Simulation summary

| crystal | symmetry | system | method | remark | result |
|---|---|---|---|---|---|
| AlB2-type B₂Zr | P6/mmm | under biaxial strain of -0.5% in the (10-10) plane | MACE-MPA-0 (machine-learned potential) | - | total energy per atom referenced to zero strain 0.963 meV atom⁻¹; half-trace of the in-plane stress tensor (compression negative) -2.975 GPa |
| Pb3ZnSeTe3 | Cm | - | GGA-PBEsol | without LO-TO splitting | highest-frequency Γ mode without LO–TO splitting 209 cm⁻¹ |
| LaInO | P4/nmm | - | r²SCAN | - | ΔHf -2.3 eV/atom |
| CoCuCrS₄ (cobalt copper chromium sulfide) | P222 | - | N12-SX | - | maximum spin magnetic moment on a single atom 1.845 μ_B |
| CsRbLa2O4 | P-6m2 | +3% biaxial strain in the (0001) plane | TM | - | total energy per atom referenced to zero strain 19.49 meV atom⁻¹; half-trace of the in-plane stress tensor (compression negative) 5.156 GPa |
| La-In-Pb compound La₆InPb₃ | Pmm2 | - | vdW-DF-cx | - | ΔHf -0.5 eV/atom |
| Mo-Al compound MoAl | Cmmm | - | RPA@r2SCAN | - | ΔHf -0.1 eV/atom |
| SrCO3 | R3m | -1.5% uniaxial strain along [0001] | SCAN | - | theoretical Eg^dir 5.374 eV |